| Compound | Space group | Case | Method | Workfunction [eV] |
|---|---|---|---|---|
| LaNi2GeSb | P4/nmm | (112) surface, no spin | r²SCAN | 3.85 |
| Ni2CuB | C2/m | (10-1) surface, no spin | RPBE | 4.71 |
| V5Ge3 | I4/mcm | (411) surface | r2SCAN+rVV10 | 4.34 |
| (31-1) Sc2V2C3 surface | C2/m, monoclinic | - | r2SCAN+rVV10 | 3.79 |
| MoB3 (molybdenum triboride) | R-3m, rhombohedral | (11-23)-oriented surface | PBEsol | 4.84 |
| (111) spinel CuCr2Te4 surface | - | - | r²SCAN | 4.70 |
| (20-1) V4Al5 surface | C2/m, monoclinic | - | r²SCAN | 4.48 |
| (010) CrMoO4 surface | Cmmm, orthorhombic | - | r²SCAN | 5.15 |
| ZrPt | Pm-3m | (110) surface | r²SCAN | 3.70 |
| (001) LaFeAl4 surface | Pmma, orthorhombic | - | r²SCAN | 3.11 |
| (111) D022 TaNi3 surface | - | no spin | r²SCAN | 4.49 |
| (103) SrNi2As2 surface | I4/mmm, tetragonal | no spin | r2SCAN+rVV10 | 3.82 |
| (111) tungsten aluminum boride MAB phase surface | - | - | r²SCAN | 4.41 |
| Ti3NbAl2 | P-3m1 | (10-12) surface | r²SCAN | 4.29 |
| (510) Zr3Ge surface | P4_2/n, tetragonal | - | r2SCAN+rVV10 | 3.62 |
| (112) W4B3 surface | C2/m, monoclinic | - | r²SCAN | 4.62 |